Computed values

HSE06 hybrid DFT gives the (110) surface of ScHfRuCo intermetallic [P4mm, no. 99] (slab thickness = 8.9 Å) a net magnetic moment μ of 0.22 Bohr magnetons per atom. PBEsol+DMFT gives a neutral manganese vacancy (V_Mn) in MnIr7 intermetallic [I4/mmm, no. 139] (32-atom simulation cell) (remark: doubtful: the result may have an error that comes from the set-up or the analysis) a largest long-lived d-shell local moment in the paramagnetic state of 3.065 Bohr magnetons and a highest instantaneous on-site magnetic moment of the d electrons of 3.395 Bohr magnetons. rev-vdW-DF2 gives Sc5SiTe5 [C2/m] (remark: doubtful: it includes the strain energy of another functional's geometry) an E_f of -1.26 eV/atom. r²SCAN+SOC predicts that the neutral strontium self-interstitial (Sr_i) in strontium titanium oxide (Sr2Ti2O5) [P4/mmm, no. 123] (36-atom cell, chemical potentials of the pure elements) (remark: doubtful: it includes the strain energy of another functional's geometry) has a formation energy of 7.82 eV.